Computed values

1. non-polar orthorhombic (Pbcn) Hf0.5Zr0.5O2 with Mo on 12.5% of the cation sites and compensating vacancies on 6.25% of the cation sites, stress-free, one quasi-random Zr14Hf12Mo4O64 cell: GGA-PBEsol (remark: not checked against measurements) shortest pseudocubic lattice parameter 4.990 Å, b_pc (a_pc ≤ b_pc ≤ c_pc) 5.102 Å, length of the longest pseudocubic cell edge 5.406 Å
2. HfO2 in the tetragonal P42/nmc phase with 12.5% lanthanum and 12.5% niobium substitution on the cation sublattice, σ = 0, single SQS configuration, Hf24La4Nb4O64: HSE (remark: not checked against measurements; the tetragonal cell is distorted, and is tetragonal only on average) shortest pseudocubic lattice parameter 5.137 Å, b_pc (a_pc ≤ b_pc ≤ c_pc) 5.156 Å, length of the longest pseudocubic cell edge 5.291 Å
3. antipolar orthorhombic (Pbca) HfO2 co-doped with 12.5 cat.% Lu and 12.5 cat.% Ta, σ = 0, single SQS configuration, Hf24Lu4Ta4O64: r²SCAN+rVV10 (remark: not checked against measurements) shortest pseudocubic lattice parameter 4.997 Å, b_pc (a_pc ≤ b_pc ≤ c_pc) 5.058 Å, length of the longest pseudocubic cell edge 5.220 Å
4. m-phase HfO2 (P21/c) with a germanium content of 25% of all cations, σ = 0, single SQS configuration, Hf24Ge8O64: r²SCAN (remark: not checked against measurements; the monoclinic phase is strongly distorted) shortest pseudocubic lattice parameter 4.986 Å, b_pc (a_pc ≤ b_pc ≤ c_pc) 5.024 Å, length of the longest pseudocubic cell edge 5.364 Å
5. Hf0.5Zr0.5O2 in the tetragonal P42/nmc phase with 12.5% lutetium and 12.5% tantalum substitution on the cation sublattice, σ = 0, single SQS configuration, Hf12Zr12Lu4Ta4O64: r²SCAN+rVV10 (remark: not checked against measurements) shortest pseudocubic lattice parameter 5.079 Å, b_pc (a_pc ≤ b_pc ≤ c_pc) 5.091 Å, length of the longest pseudocubic cell edge 5.180 Å
6. lanthanum- and niobium-codoped HfO2, space group Pbcn (No. 60), cation-site fractions 3.12% La and 3.12% Nb, σ = 0, single SQS configuration, Hf30LaNbO64: DFT-LDA (remark: not checked against measurements) shortest pseudocubic lattice parameter 4.919 Å, b_pc (a_pc ≤ b_pc ≤ c_pc) 5.139 Å, length of the longest pseudocubic cell edge 5.599 Å
7. monoclinic (P21/c) HfO2 with Ba on 3.12% of the cation sites and compensating vacancies on 1.56% of the O sites, clamped to the polar phase's (111) plane at +3% biaxial strain, in its own lowest orientation, one quasi-random Hf31BaO63 cell: r²SCAN (remark: not checked against measurements) shortest pseudocubic lattice parameter 4.988 Å, b_pc (a_pc ≤ b_pc ≤ c_pc) 5.170 Å, length of the longest pseudocubic cell edge 5.339 Å
8. monoclinic (P21/c) HfO2 where La and Ti occupy 12.5% and 6.25% of the cation sites and compensating vacancies occupy 3.12% of the O sites, σ = 0, single SQS configuration, Hf26La4Ti2O62: r²SCAN (remark: not checked against measurements) shortest pseudocubic lattice parameter 5.163 Å, b_pc (a_pc ≤ b_pc ≤ c_pc) 5.205 Å, length of the longest pseudocubic cell edge 5.349 Å
9. ZrO2 (Pca2₁), epitaxially strained to the (001) plane of the polar phase at +3% biaxial strain, in its own lowest-energy orientation: GGA-PBEsol (remark: not checked against measurements) shortest pseudocubic lattice parameter 4.955 Å, b_pc (a_pc ≤ b_pc ≤ c_pc) 5.202 Å, length of the longest pseudocubic cell edge 5.415 Å
10. Ca-doped, O-deficient tetragonal ZrO2 (P42/nmc) with Ca on 3.12% of cation sites and compensating vacancies on 1.56% of O sites, film constrained in plane to the (111) net of the polar phase, biaxially strained by +3%, own lowest-energy orientation, alloy modeled by one Zr31CaO63 SQS: GGA-PBEsol (remark: not checked against measurements; the tetragonal cell is distorted, and is tetragonal only on average) shortest pseudocubic lattice parameter 5.130 Å, b_pc (a_pc ≤ b_pc ≤ c_pc) 5.140 Å, length of the longest pseudocubic cell edge 5.246 Å
11. P42/nmc tetragonal modification of Hf0.25Zr0.75O2, σ = 0, single SQS configuration, Zr24Hf8O64: r²SCAN shortest pseudocubic lattice parameter 5.084 Å, b_pc (a_pc ≤ b_pc ≤ c_pc) 5.084 Å, length of the longest pseudocubic cell edge 5.220 Å
12. monoclinic (P21/c) Hf0.5Zr0.5O2 with Y on 6.25% of the cation sites and compensating vacancies on 1.56% of the O sites, clamped to the polar phase's (111) plane at +2% biaxial strain, in its own lowest orientation, one quasi-random Hf15Zr15Y2O63 cell: r²SCAN+rVV10 (remark: not checked against measurements) shortest pseudocubic lattice parameter 4.985 Å, b_pc (a_pc ≤ b_pc ≤ c_pc) 5.135 Å, length of the longest pseudocubic cell edge 5.327 Å
13. monoclinic (P21/c) ZrO2 with Sn on 6.25% of the cation sites and uncompensated vacancies on 1.56% of the O sites, stress-free, one quasi-random Zr30Sn2O63 cell: r²SCAN+rVV10 (remark: not checked against measurements) shortest pseudocubic lattice parameter 5.113 Å, b_pc (a_pc ≤ b_pc ≤ c_pc) 5.232 Å, length of the longest pseudocubic cell edge 5.293 Å
14. m-phase ZrO2 (P21/c) with a silicon content of 6.25% of all cations, film constrained in plane to the (001) net of the polar phase, biaxially strained by -3%, own lowest-energy orientation, alloy modeled by one Zr30Si2O64 SQS: GGA-PBEsol (remark: not checked against measurements) shortest pseudocubic lattice parameter 4.887 Å, b_pc (a_pc ≤ b_pc ≤ c_pc) 5.131 Å, length of the longest pseudocubic cell edge 5.395 Å
15. m-phase HfO2 (P21/c) with a titanium content of 6.25% of all cations, σ = 0, single SQS configuration, Hf30Ti2O64: r²SCAN+rVV10 (remark: not checked against measurements) shortest pseudocubic lattice parameter 5.073 Å, b_pc (a_pc ≤ b_pc ≤ c_pc) 5.165 Å, length of the longest pseudocubic cell edge 5.252 Å
16. vacancy-compensated N-doped ZrO2 in the antipolar Pbca phase (anion sites 6.25% N, O sites 3.12% vacant), no external stress, supercell composition Zr32O58N4: DFT-LDA (remark: not checked against measurements) shortest pseudocubic lattice parameter 5.014 Å, b_pc (a_pc ≤ b_pc ≤ c_pc) 5.057 Å, length of the longest pseudocubic cell edge 5.180 Å